| Crystal | Space group | Case | Method | Result |
|---|---|---|---|---|
| W2MoSi | Ama2 | - | PBEsol+DMFT | largest persistent d-electron local moment in the paramagnet 0.084 Bohr magnetons; highest instantaneous on-site magnetic moment of the d electrons 1.717 Bohr magnetons; quasiparticle mass enhancement 1.031 |
| Rb2LiSbCl6 | Fm-3m | on the lattice of Rb2LiAlCl6 | GW (G0W0@r2SCAN) | calculated energy gap 4.63 eV |
| RbLuTe2 | #166 | - | PBEsol | harmonic mean of the directional hole effective masses 0.285 m₀; Hill-averaged shear modulus GH 18.89 GPa; aggregate Young's modulus Y (VRH) 47.11 GPa; C11 58.11 GPa; C12 15.62 GPa |
| Ag6AsPS8 | Pm | -0.8% uniaxial strain along [100] | DD-PBE0 | calculated energy gap 1.78 eV |